{"formula": "germanium", "case": "complex formed by a C substitutional and a P substitutional (C_Ge–P_Ge), overall spin moment 0 μB when the defect charge is +1, 1 μB when it is 0", "xc": "r²SCAN", "remark": "a lower electronic state was found; the pair isn't bound at some charges; one vibration describes it poorly; such values missed their lab check", "Huang Rhys factor (charge +1, from the geometry of charge 0)": 17, "effective phonon energy (charge +1, along the +1/0 configuration coordinate) [meV]": 32, "effective phonon energy (charge 0, along the +1/0 configuration coordinate) [meV]": 14}
{"formula": "cadmium telluride", "case": "Sb substitutional on Cd (Sb_Cd), overall spin moment 0 μB when the defect charge is +1, 1 μB when it is 0", "xc": "HSE", "remark": "one vibration describes it poorly; such values missed their lab check", "Huang Rhys factor (charge +1, from the geometry of charge 0)": 83, "effective phonon energy (charge +1, along the +1/0 configuration coordinate) [meV]": 9, "effective phonon energy (charge 0, along the +1/0 configuration coordinate) [meV]": 6, "emission width at 0 K (hole capture at charge 0) [eV]": 0.14}
{"formula": "monoclinic zirconium dioxide", "sg": "P2₁/c", "case": "Au substitutional on Zr (Au_Zr), M_tot = 1 μ_B at q = -2, M_tot = 0 μ_B at q = -3, metastable state at q = -2", "xc": "DD-r2SCAN", "remark": "it has rearranged away from the named sites; one vibration describes it poorly; such values missed their lab check", "Huang Rhys factor (charge -2, from the geometry of charge -3)": 94, "effective phonon energy (charge -2, along the -2/-3 configuration coordinate) [meV]": 16, "Huang Rhys factor (charge -3, from the geometry of charge -2)": 85, "effective phonon energy (charge -3, along the -2/-3 configuration coordinate) [meV]": 18}
{"formula": "zinc(II) oxide", "case": "C substitutional on O (C_O), M_tot = 0 μ_B at q = +6, M_tot = 1 μ_B at q = +5, metastable state at q = +6", "xc": "HISS", "remark": "one charge is never the lowest (negative U); an unsure charge correction; one vibration describes it poorly; such values missed their lab check", "Huang Rhys factor (charge +6, from the geometry of charge +5)": 86, "effective phonon energy (charge +6, along the +6/+5 configuration coordinate) [meV]": 18, "effective phonon energy (charge +5, along the +6/+5 configuration coordinate) [meV]": 17}